Calculated properties

Hf4AlNbC6 [C2] by r2SCAN meta-GGA (remark: doubtful: it includes the strain energy of another functional's geometry) -> energy of mixing from Hf5NbC6 and Al5NbC6 in the C2/m structure 48.38 meV/atom
Hf2Al3NbC6 [C2] by optB88-vdW (remark: doubtful: it includes the strain energy of another functional's geometry) -> energy of mixing from Hf5NbC6 and Al5NbC6 in the C2/m structure 108.4 meV/atom